First-principles data

Within HSE, Y4AuAl3(110) surface (space group P4/mmm) (d_slab = 10.1 Å) is found to have a work function of 3.43 eV.
Ir2Pt(100) surface (space group I4/mmm) (d_slab = 8.2 Å) was studied in MS-B86bl, where its work function equals 5.04 eV.
Hf5Fe4Cu(101) surface (space group P4/mmm) (d_slab = 9.1 Å) was studied in r²SCAN, where its work function equals 3.90 eV.
Within r²SCAN, Nb3WMo2(001) surface (space group Imma) (d_slab = 6.8 Å) is found to have a work function of 4.66 eV.
Within HSE12s+SOC, HfPdGa2(100) surface (space group Pnma) (d_slab = 6.5 Å) is found to have a work function of 4.35 eV.
Within r²SCAN, Co2Ag3Cu(11-20) surface (space group P3m1) (d_slab = 5.4 Å) is found to have a work function of 4.19 eV.
The (110) surface of TaRuAu (space group I4mm) (4.7 Å film) was studied in GGA-PBEsol, where its work function equals 4.93 eV.
MgAg2TeSe4(110) surface (space group Imma) (d_slab = 11.1 Å) was studied in r²SCAN, where its work function equals 5.04 eV.
Within rev-vdW-DF2, TaNb2(001) surface (space group I4/mmm) (d_slab = 4.9 Å) is found to have a work function of 3.81 eV.
A thin (001)-oriented layer of Y3Cu2Zn4 (roughly 8 angstroms thick, using the ordered phase's crystallographic axes) was studied in vdW-DF-cx, where its work function equals 2.85 eV.
A (100) film of MgLaIrGe2 (about 12 Å thick, with Sc for the outermost La) was studied in r²SCAN, where its work function equals 3.97 eV.
Hf2Si(10-10) surface (space group P-62m) (d_slab = 12.5 Å) was studied in vdW-DF2, where its work function equals 3.53 eV.